Computed values

Bi$_2$HgPbTe$_4$ in R$\bar{3}$m | r²SCAN+rVV10 | formation energy from the elements -0.3 eV/atom
Cl$_5$In$_2$NO$_2$ in C2 | rev-vdW-DF2 | formation energy from the elements -1.0 eV/atom
F$_4$N$_2$SrTh$_2$ in P4/nmm | r²SCAN | formation energy from the elements -3.5 eV/atom
K2MgSnSe4 in I-42m | r²SCAN+rVV10 | total magnetic moment per atom 0.0 μ_B/atom
Al$_2$NaRbSe$_4$ in I422 | r²SCAN+rVV10 | formation energy from the elements -1.2 eV/atom
I$_2$O$_6$Sr in P$\bar{3}$ | r²SCAN+rVV10 | ω$_{max}$(Γ) without LO-TO splitting 796 cm^-1 | Raman shift of the strongest line from 700 to 1400 cm⁻¹ 774 cm^-1 | Raman scattering efficiency of the strongest peak in the 700–1400 cm⁻¹ range 1127.9 10⁻⁹ per cm and steradian | Raman efficiency summed over all non-longitudinal modes between 700 and 1400 cm⁻¹ 1352.3 10⁻⁹ per cm and steradian | integrated intensity of the strongest Raman peak between 700 and 1400 cm⁻¹ relative to the whole spectrum 51 %
Al$_5$CuMo$_2$ in P$\bar{4}$m2 | GGA-PBEsol | direction-averaged CLTE (PBEsol, full QHA, T = 300 K) 9.3 10⁻⁶/K | magnitude ratio of negative to positive mode contributions to the CTE at 300 K (PBEsol) 0.0 %
CaMoB4 in P6/mmm | r²SCAN | theoretical density 4.95 g/cm^3 | formation energy with respect to competing phases 75 meV/atom | cohesive energy (E$_{coh}$) 5.80 eV/atom | density of states at the Fermi energy 0.19 per eV per atom
AsFRaZn in P4/nmm, temperature: 300 | Boltzmann equation in PET-MAD, on a structure that the potential relaxed and DFT didn't | average lattice thermal conductivity at 300 K from the Boltzmann transport equation with a machine-learned potential 2.72 W/mK | lattice contribution to the thermal conductivity at 300 K, maximum over all directions (Boltzmann transport, machine-learnt potential) 3.33 W/mK | lowest principal lattice thermal conductivity (LTC) at 300 K from a phonon BTE calculation with a machine learning potential (MLP) 1.50 W/mK | max-to-min anisotropy ratio of the phonon thermal conductivity at 300 K from BTE calculations with a machine-learned force field 2.22 | directionally averaged lattice thermal conductivity κ$_L$ of the isotopically pure crystal at 300 K from the phonon BTE with an ML potential 2.73 W/mK | mode-averaged relative phonon linewidth ⟨Γ/ω⟩ (MLFF + BTE, 300 K) 2.7 %
Ag2MgGeS4 in I-4 | r²SCAN with independent particles and r²SCAN's gap | independent-particle electronic dielectric constant 6.13 | spread of the absorption onset energy E$_{onset}$ between polarisations 0.20 eV
InTe in R-3m | r²SCAN | formation energy from the elements -0.5 eV/atom [lab value: InTe (I4/mcm): formation enthalpy = -17.2 kcal/mol, or -0.373 eV/atom (298 K)]
BiKTe$_2$ in R$\bar{3}$m | r²SCAN, averaged at 300 K | average effective mass of holes 1.371 m_0